Simulation summary

PtNi2Si6 in P-3m1, (11-20) surface, 3.9 Å film / DFT-PBE / work function Φ 4.57 eV
Li4PtPdGa2 in R3m, neutral Ga-on-Pt antisite, 32-atom cell / DFT-PBE / average DOS within approximately ±0.4 eV of the Fermi level 0.326 states/eV per atom
Al4AsSb3 (010) surface in Cm, 6.4 Å film / TPSS / ionization energy 5.02 eV
InGaSeTe in R3m, substitutional Br on the Se site, under -2.4% of biaxial strain in the (0001) plane (on the ordered crystal's own axes), 1 in 7 / DFT (LDA) (remark: doubtful: it includes the strain energy of another functional's geometry) / ΔE_sub 0.13 eV